crystal	system	method	remark	relative energy of the upright or heaped isomer with respect to the flat-lying isomer [eV]
cluster of 5 Rh atoms on α-cristobalite SiO2(101) terminated by 2.4 OSi(CH3)3 and 2.4 OH groups per square nanometer	unreacted with the surface	r2SCAN+rVV10	this method missed its lab check; may include a change of the surface itself; an atom lies within the surface; rests on an intact structure that is metastable against reacting with the surface; the flat form isn't level	-1.42
Sb_6 cluster on monolayer MoSe2	unreacted with the surface	rev-vdW-DF2	the same calculation in r2SCAN+rVV10 missed its lab check; the flat form isn't level	-1.61
a 2-atom Ag cluster on β-Si3N4(10-10) with 4.5 NH2 and 4.5 NH per nm²	unreacted with the surface	r2SCAN+rVV10	this method missed its lab check; may include a change of the surface itself	0.47
Co_6/m-HfO2(-111) with 2.3 terminal OH/nm² and 2.3 bridging OH/nm²	unreacted with the surface	rev-vdW-DF2	the same calculation in r2SCAN+rVV10 missed its lab check; rests on an intact structure that is metastable against reacting with the surface	-0.69
cluster of 6 Mn atoms on the clean W termination of WC(0001)	unreacted with the surface	r2SCAN+rVV10	this method missed its lab check; a larger cell may hold a lower, longer shape; the heaped form may be barely stable, or a saddle	1.05
a 6-atom Ta cluster on bare ZrN(100)	unreacted with the surface	PBEsol	the same calculation in r2SCAN+rVV10 missed its lab check; a larger cell may hold a lower, longer shape	0.96
a 4-atom In cluster on bare InP(110)	unreacted with the surface	PBEsol	the same calculation in r2SCAN+rVV10 missed its lab check; the heaped form may be barely stable, or a saddle; the flat form isn't level	0.89
Mn 3-atom cluster supported on TiN(111) with a complete O layer occupying the next layer of N sites	unreacted with the surface	RPBE	the same calculation in r2SCAN+rVV10 missed its lab check; an idealized termination	0.17
Pt_3 cluster on a 1T-PtSe2 monolayer	unreacted with the surface	rev-vdW-DF2	the same calculation in r2SCAN+rVV10 missed its lab check; rests on an intact structure that is metastable against reacting with the surface	0.15
5-atom Sb cluster on the bare, p(2×2)-reconstructed Ge(100) surface with buckled dimers	unreacted with the surface	PBEsol	the same calculation in r2SCAN+rVV10 missed its lab check; may include a change of the surface itself	0.15
6-atom Nb cluster on the bare α-Al2O3(0001) surface	unreacted with the surface	rev-vdW-DF2	the same calculation in r2SCAN+rVV10 missed its lab check; the flat form isn't level	-0.20
a 5-atom Mn cluster on monolayer 1T-HfS2	unreacted with the surface	r2SCAN+rVV10	this method missed its lab check; the flat form isn't level	-0.28
a 3-atom Zn cluster on Ru(0001), with a quarter layer of O in hcp hollows (2×2)	unreacted with the surface	RPBE	the same calculation in r2SCAN+rVV10 missed its lab check	0.96